Simulation summary

AuCu3Sn4 [P2/m] (+3% uniaxial strain along [100]) was studied in GGA-PBEsol (remark: doubtful: the k-mesh, or the interpolation on it, may be too coarse), where its electronic density of states near the Fermi level (within about 0.2 eV) equals 0.335 states/eV per atom.

Within GGA-PBE, Ti3Hf2C2N3 [I4/mmm] is found to have an electronic density of states near the Fermi level (within about 0.2 eV) of 0.364 states/eV per atom.

Cu7Zn [P2/m] (-2% strain applied along the [100] axis) was studied in r²SCAN, where its electronic density of states near the Fermi level (within about 0.2 eV) equals 0.308 states/eV per atom.

As measured, PdFe (CuAuI type, P4/mmm) has an ordered moment of 2.85 μB (for Fe). PdFe [R-3m] was studied in GGA-PBE, where its electronic density of states near the Fermi level (within about 0.2 eV) equals 0.912 states/eV per atom, its average band velocity magnitude at EF equals 3.723 10⁵ m/s, its near-EF spin polarization equals -69.43 % and its maximum atom-resolved spin moment equals 2.918 μ_B.